Formula; Symmetry; Method; Result
Ba2MgPt4Sn3; P-4m2, no. 115; r2SCAN; "Ba 5p orbital occupancy per atom 6.0; barium 5p band centre (filled states only, Fermi level at zero) -13.46 eV; Pt 5d orbital occupancy per atom 9.2; platinum 5d band centre (filled states only, Fermi level at zero) -3.16 eV; Sn 5s orbital occupancy per atom 1.6; tin 5s band centre (filled states only, Fermi level at zero) -7.61 eV"
Mn2NbAl; Fm-3m; r2SCAN; "avg. Bader charge (Mn) -0.35 e; avg. Bader charge (Nb) 0.35 e; avg. Bader charge (Al) 0.34 e"
SmCdGa; P-62m, no. 189; r2SCAN; atomic volume 22.9 Å³ per atom
La4CoCd; F-43m, no. 216; r2SCAN; "main component Vzz of the EFG tensor at Co 4.79 ×10²¹ V/m²; EFG asymmetry (Co) 0.00; magnitude of e²qQ/h at the Co site 48.6 MHz; highest Co NQR frequency 10.4 MHz; main component Vzz of the EFG tensor at Cd 0.05 ×10²¹ V/m²; EFG asymmetry (Cd) 0.00"
NaAuF6; R-3, no. 148; r2SCAN; "nearest-neighbour Au–F distance 1.91 Å; nearest-neighbour Na–F distance 2.30 Å"
HfMn3B2; P6/mmm, no. 191; r2SCAN; "product of resistivity and electron mean free path along the least favourable axis 18.5 ×10⁻¹⁶ Ω m²; spin polarisation of the current 41 %"
Ta6Mo3Ir; P21/m; r2SCAN; calculated band gap with SOC 0.00 eV
Ti4In3; P6/mmm, no. 191; r2SCAN; "modulus of rigidity (G) 72.8 GPa; Young's modulus 175 GPa; Poisson's ratio ν 0.20; crystal density 6.66 g cm⁻³; bulk modulus (K) 96.6 GPa; universal anisotropy index A^U 0.00"
Ni3OF5; P1, no. 1; r2SCAN+U shifted to the HSE06 gap; "static refractive index n(0) 1.68; electronic dielectric constant 2.83; real refractive index (589 nm) 1.74; birefringence in the long-wavelength limit 0.048; birefringence Δn at 589 nm 0.055; reciprocal dispersive power 14"
Cu2GaAlS4; I-4, no. 82; r2SCAN; "electron density-of-states effective mass 0.23 m_0; effective density of states in the conduction band at 300 K 2.8e+18 cm^-3; energy of the next conduction band above the lowest one 0.57 eV; mh* 1.2 m_0; hole DOS effective mass 1.2 m_0; 300 K effective density of valence-band states NV 3.4e+19 cm^-3"
HfIr2Si2; I4/mmm, no. 139; r2SCAN; "first-neighbor distance r(Si–Si) 2.27 Å; nearest-neighbour Ir–Si distance 2.37 Å; nearest-neighbour Hf–Si distance 3.02 Å"
Sc3AgAu2; P4/mmm, no. 123; r2SCAN; "reflectance at 450 nm 31 %; reflectance at 550 nm 29 %; reflectance at 633 nm 48 %; reflectance at 650 nm 51 %"